Calculated properties

At the HSE06@PBE level, a nanosheet of Sn₃ZnO₄ shows a calculated minimum vertical band gap of 3.521 eV.
At the HSE06@PBE level, corundum-type indium oxide (+1% biaxial strain in the (11-20) plane) shows a calculated minimum vertical band gap of 2.559 eV. In the lab, unstrained In2O3 (bixbyite, Ia-3) shows a band gap of 2.93 eV.
According to DFT-HSE06, Li₅F₃Cl₂ (R-3m, rhombohedral) (at 6 GPa) has a calculated minimum vertical band gap of 6.413 eV.
According to DFT-HSE06, TiSn₃S₇Te (R3m, rhombohedral) has a calculated minimum vertical band gap of 0.807 eV.